Calculated properties

The reaction O-Hf(OMe)3* + H2O + H2O → O-Hf(OH)(OMe)2* + MeOH + H2O (co-reactant's ligand exchange; following O-H* + Hf(OMe)4 → O-Hf(OMe)3* + MeOH; the grafted Hf is bonded to one O and one OH of the surface) on α-cristobalite SiO₂(101) with 4.9 Q3 silanols (single Si-OH) per nm² (surface supercell of 1.63 nm²) was studied in r²SCAN+rVV10, where its Hf–O distance for the bond formed in the reaction, in the product equals 2.04 Å.